With PBEsol, we obtain for a D022 niobium trialuminide(100) slab (5.7 Å film) a work function φ of 4.44 eV.
Calculations on a hexagonal Ti2PBr(11-20) slab (P-6m2) (5.1 Å film) with vdW-DF2 yield a work function φ of 4.36 eV.
Calculations on a trigonal Ti2ZrCN2(11-20) slab (P3m1) (9.3 Å film) with PBEsol yield a work function φ of 3.24 eV.
With r²SCAN, we obtain for a hexagonal NbZrN2(11-20) slab (P-6m2) (4.6 Å film) a work function φ of 3.81 eV.
Calculations on a (11-20) thin film of YB2 (yttrium diboride) (about 10 Å thick) with PBEsol yield a work function φ of 3.04 eV.
With PBE, we obtain for an orthorhombic RuCoCuAl3(010) slab (Amm2) (6.2 Å film) a work function φ of 4.78 eV.
Calculations on an orthorhombic HfPtSi(010) slab (Pnma) (7.7 Å film) with PBE yield a work function φ of 4.58 eV.
With LDA, we obtain for an orthorhombic CoAl6(010) slab (Immm) (9.4 Å film) a work function φ of 4.31 eV.
With LDA, we obtain for a sheet of FeNbTe3 (P21/m) (2 layers) a work function φ of 4.94 eV.
Calculations on a FeSi-type ruthenium monosilicide(001) slab (9.3 Å film) with r²SCAN yield a work function φ of 4.60 eV.
With LDA, we obtain for a B1 indium mononitride(001) slab (11.8 Å film) a work function φ of 4.69 eV.
With PBEsol, we obtain for the (001) surface plane of tetragonal IrO2 (iridium(IV) oxide) (P42/mnm) (4.7 Å film) a work function φ of 4.86 eV.
With LDA, we obtain for a tetragonal MnCuZn2(110) slab (P4/mmm) (3.8 Å film) a work function φ of 4.08 eV.
Calculations on a tetragonal Zr2N(001) slab (P42/mnm) (4.9 Å film) with r²SCAN yield a work function φ of 3.35 eV.
With PBE, we obtain for the (10-10) surface of TaMoN2 (P-3m1) (5.0 Å film) a work function φ of 4.56 eV.
With LDA, we obtain for the (110) surface of rock-salt YBi (Fm-3m) (13.2 Å film) a work function φ of 4.10 eV.
With PBEsol, we obtain for an orthorhombic Nb2WMo3(010) slab (Cmm2) (9.0 Å film) a work function φ of 4.63 eV.
With LDA, we obtain for an orthorhombic PtNiSi2(100) slab (Pmn21) (7.0 Å film) a work function φ of 4.97 eV.
With PBE+D3(BJ), we obtain for an atomically thin sheet of monoclinic TiTaS2Te2 (C2/m) (2 layers) a work function φ of 4.68 eV.
With PBE, we obtain for the (11-20) surface of HfZrSe4 (R-3m) (9.9 Å film) a work function φ of 4.80 eV.
With PBEsol, we obtain for a monoclinic MgPt2Al(001) slab (P21) (5.0 Å film) a work function φ of 4.15 eV.
With PW91, we obtain for a tetragonal MnFePdNi(110) slab (P4mm) (7.6 Å film) a work function φ of 4.23 eV.
Calculations on a tetragonal Ni3Fe(100) slab (I4/mmm) (7.0 Å film) with PW91 yield a work function φ of 4.46 eV.
Calculations on a cubic TiTaRe2(110) slab (Fm-3m) (6.7 Å film) with r²SCAN yield a work function φ of 4.80 eV.